First-principles data

MgPdGa (I4mm), neutral Pd-on-Ga antisite, 27-atom cell, from the pure elements / vdW-DF-C09 (remark: doubtful: it includes the strain energy of another functional's geometry) / ΔEf: -0.24 eV
LaPt3Sn (P4mm), neutral La vacancy, 30-atom cell, from the pure elements / PET-OMat-S (machine-learned potential) / ΔEf: 4.32 eV
Al₂Sc (#65), neutral hydrogen in an interstitial position (Hᵢ), Al-rich limit, 72-atom supercell / HSE (remark: doubtful: it includes the strain energy of another functional's geometry) / ΔEf: 0.31 eV
LaMg₁₀Pd₂ (#2), neutral vacant palladium site (VPd), 26-atom supercell, referenced to the pure elements / r²SCAN+SOC (remark: doubtful: it includes the strain energy of another functional's geometry) / ΔEf: 2.49 eV
As₄Ga₃In₂Sb (#119), neutral lithium in an interstitial position (Liᵢ), 30-atom supercell, referenced to the pure elements / vdW-DF2 (remark: doubtful: it includes the strain energy of another functional's geometry) / ΔEf: 0.27 eV
Rh₂RuTa (#123), neutral rhodium-on-tantalum antisite (RhTa), 32-atom supercell, referenced to the pure elements / HSE (remark: doubtful: it includes the strain energy of another functional's geometry) / ΔEf: 3.63 eV
CN₄TiW₄ (#38), neutral vacant carbon site (VC), 50-atom supercell, referenced to the pure elements / r²SCAN+SOC (remark: doubtful: it includes the strain energy of another functional's geometry) / ΔEf: 2.58 eV
LaRhZn11 (P-1), neutral Zn vacancy (next to 2 Rh and 8 Zn), 26-atom cell, from the pure elements / r²SCAN / ΔEf: 1.41 eV
GaIn₅P₄Sb₂ (#21), neutral interstitial phosphorus (Pᵢ), 24-atom supercell, referenced to the pure elements / MS1 (remark: doubtful: it includes the strain energy of another functional's geometry) / ΔEf: 2.63 eV
AlAuCaSr (#38), neutral aluminum-on-strontium antisite (AlSr), 24-atom supercell, referenced to the pure elements / MACE-MPA-0 (machine-learned potential) / ΔEf: 0.84 eV
AgPt₉Y₂ (#123), neutral silver-on-platinum antisite (AgPt) (site 4 of 4), 24-atom supercell, referenced to the pure elements / GGA-PBEsol / ΔEf: 0.23 eV
Ag₄Ba₂InSn₃ (#115), neutral vacant tin site (VSn) (5-fold site), 30-atom supercell, referenced to the pure elements / HSE (remark: doubtful: it includes the strain energy of another functional's geometry) / ΔEf: 1.42 eV
Pd₈Sr₃Y (#8), neutral vacant strontium site (VSr) (next to 12 Pd, 3 Sr and 1 Y), 36-atom supercell, referenced to the pure elements / HSE (remark: doubtful: it includes the strain energy of another functional's geometry) / ΔEf: 0.67 eV
BaGa₂Si₂ (#63), neutral vacant silicon site (VSi), 30-atom supercell, referenced to the pure elements / SevenNet-l3i5 (machine-learned potential) / ΔEf: 0.70 eV
SiTe₄Tl₂Zn (#121), neutral vacant zinc site (VZn), 32-atom supercell, referenced to the pure elements / WC (remark: doubtful: it includes the strain energy of another functional's geometry) / ΔEf: 2.19 eV
BaO₃Os (#221), neutral vacant osmium site (VOs), 35-atom supercell, referenced to the pure elements / LDA (remark: doubtful) / ΔEf: -1.65 eV